DFT (PBEsol) predicts that Ti5Mo4Ir [P4/mmm] has a lowest optical phonon frequency at Γ (imaginary shown as negative) of 35.03 cm-1.
r2SCAN meta-GGA predicts that chalcopyrite AgGaS2 has a directionally averaged hole effective mass (harmonic mean) of 0.531 m_0.
Hartree-Fock predicts that HP2-SiS2 has a calculated bandgap of 10.36 eV.
rVV10 gives C3H3BrN2O3 [P2_1/m] (+1% biaxial strain in the (100) plane, other dimensions held) a calculated minimum direct energy gap of 2.888 eV.
rev-vdW-DF2 predicts that Se3S [C2] (C2 order with 0% unlike pairs) has a calculated bandgap of 1.17 eV.
DFT (PBEsol) gives W4Cr9 [R-3m] a formation energy per atom of 0.07 eV per atom.
r2SCAN meta-GGA predicts that PbZn6S7 [R3m] has a volume per atom of 21.2 Å³ per atom.
DD-RSH-CAM gives Na2TlNbO4 [I-42m] (+1% biaxial strain in the (110) plane) a calculated minimum direct energy gap of 5.858 eV.
SevenNet-0+D3(BJ) (machine-learned potential) gives CdSnO3 [R-3c] (+1% biaxial strain in the (0001) plane) a volume per atom of 12.7 Å³ per atom.
DD-r²SCANH gives C10H10O4Te2 [P-1] a calculated minimum direct energy gap of 4.903 eV.
EAM (force field) predicts that Co4PtNiAl2 [Cmmm] (remark: without LO-TO splitting) has a top zone-centre optical mode of 334 cm-1.
r2SCAN meta-GGA predicts that Pt3Rh2Al [Cmmm] (on the lattice of Pt3Cu2Al) has a DOS within ~0.4 eV of EF of 1.094 states/eV per atom, an isotropic shear modulus μ (Hill approximation) of 66.01 GPa, a Hill-averaged Young's modulus of 185.0 GPa, a Voigt-Reuss-Hill Poisson ratio ν_VRH of 0.401, a speed of sound (longitudinal, polycrystalline) of 4.912 km/s and a polycrystalline shear wave velocity of 1.995 km/s.
DFT (PBEsol) gives Ti6Al2C [Fm-3m] a volume per atom of 15.1 Å³ per atom.
rMS-RPBEl predicts that Na2MgHgF6 [R3] (R3 order with 50% unlike pairs) (remark: doubtful: it includes the strain energy of another functional's geometry) has a formation energy per atom of -2.40 eV per atom.
PBEsol+DMFT predicts that MoCrGaC [P-3m1] has a maximum PM-phase persistent d-shell moment of 0.434 Bohr magnetons, a largest instantaneous d-shell moment m_inst of 1.981 Bohr magnetons and a quasiparticle mass enhancement of 1.279.
r2SCAN meta-GGA gives Fe10MnCo [P-1] (remark: doubtful: the run may have ended in a false, metastable or unconverged electronic or spin state) a density of 8.047 g/cm3, an average nearest-neighbor distance ⟨dNN⟩ of 2.450 Å, an a of 4.728 Å, a lattice parameter b of 5.694 Å, a c lattice constant of 6.205 Å and an avg. NN distance at the Mn site (8 neighbors) of 2.454 Å.
r2SCAN meta-GGA predicts that Y2ScRu9 [R-3m] has a formation energy per atom of -0.11 eV per atom.
SevenNet-0 (machine-learned potential) predicts that WCu3Al2 [P6_3/mmc] has a lowest optical phonon frequency at Γ (imaginary shown as negative) of 31.84 cm-1.
MACE-MPA-0 (machine-learned potential) predicts that CoPd3Sn4 [P-3m1] (on the lattice of CoCu3Sn4) has an elastic stiffness constant C44 of 54.25 GPa, a Voigt-Reuss-Hill Poisson ratio ν_VRH of 0.379, a speed of sound (longitudinal, polycrystalline) of 4.602 km/s, a polycrystalline shear wave velocity of 2.029 km/s and a Debye temperature (elastic) of 256.9 K.
DFT (PBEsol) predicts that PdIn5 [P4/mmm] (remark: without LO-TO splitting) has a top zone-centre optical mode of 159 cm-1.
r2SCAN meta-GGA gives Sc2OS2 [P4/nmm] (+2.4% biaxial strain in the (001) plane) an out-of-plane strain normal to (001) of -1.452 %.
DFT (PBEsol) predicts that MoCo4Ni3 [I4/mmm] (at 6 GPa) has a net magnetic moment μ of 0.57 μB/atom.
SevenNet-l3i5 (machine-learned potential) gives InAu2Sb [P4/mmm] an isotropic shear modulus μ (Hill approximation) of 10.16 GPa, a Hill-averaged Young's modulus of 29.15 GPa, an elastic stiffness constant C11 of 87.88 GPa, an elastic stiffness constant C12 of 77.92 GPa, an elastic stiffness constant C13 of 57.54 GPa and an elastic stiffness constant C33 of 101.9 GPa.
DFT (PBEsol) gives K2TeBr4I2 [C2/m] (-3% biaxial strain in the (010) plane) a calculated bandgap of 1.54 eV.